Calculated properties

Compound; Space group; System; Method; Remark; Result
(100) Al2NiPt surface; P2_1; 9.5 Å film; r²SCAN; doubtful: it includes the strain energy of another functional's geometry; surface energy 1.70 J/m2
ZrB2; -; (11-20) film, about 9 Å thick, with Nb for the outermost Zr; LDA; -; work function 5.05 eV
iron monoboride; -; (001)-oriented slab, about 8 Å thick, with Ni for the outermost Fe; r²SCAN; doubtful; work function 4.99 eV
(111) delta′-Al3Li surface; Pm-3m; 4.6 Å film; LDA (VWN); doubtful; density of states within about 0.2 eV of the Fermi level 0.439 states/eV per atom
C15 ZrV2; Fd-3m; neutral V-on-Zr antisite, 24-atom cell, V-rich; GGA-PBEsol; -; formation energy 0.61 eV
AgAl; P-3m1; (10-10) surface, 5.1 Å film; WC; -; calculated band gap 0.00 eV
OsO2; P42/mnm; -; r2SCAN+rVV10; -; density of states within about 0.2 eV of the Fermi level 0.378 states/eV per atom
quartz-type beryllium fluoride; P3_121; B on the Be site, 1 in 9; LDA; doubtful: it includes the strain energy of another functional's geometry; substitution energy 6.68 eV
LiAlO2; P41212; (001) surface, 4.7 Å film; HSE06@PBE; -; calculated band gap 5.11 eV
zirconium disilicide; -; (110)-oriented slab, about 7 Å thick, with Ta for the outermost Zr; r²SCAN; -; work function 3.85 eV
VZr2HfN4; Cmmm; -; GGA-PBEsol; -; formation energy -1.66 eV/atom
WTaS4; P-6m2; Br on the S site (next to 3 Ta), 1 in 16; PET-OMat-S (machine-learned potential); doubtful: it includes the strain energy of another functional's geometry; substitution energy -0.11 eV